{"formula": "CsRbLi2I4", "sg": "Imm2", "case": "-1% biaxial strain in the (100) plane", "xc": "rSCAN", "mean atomic volume [Å³ per atom]": 41.3}
{"formula": "Bi6WO12", "sg": "R-3", "case": "+4.5% shear strain between [1-100] and [11-20]", "xc": "r²SCAN", "remark": "without LO-TO splitting", "highest-frequency Γ mode without LO–TO splitting [cm⁻¹]": 814}
{"formula": "Mo3Cr5", "sg": "P4/mmm", "xc": "LAK", "remark": "doubtful", "mean density of states in a window of roughly ±0.2 eV centred on EF [states/eV per atom]": 0.566}
{"formula": "CaZrO3", "sg": "R-3c", "xc": "M05-2X", "computed Eg (direct) [eV]": 8.908}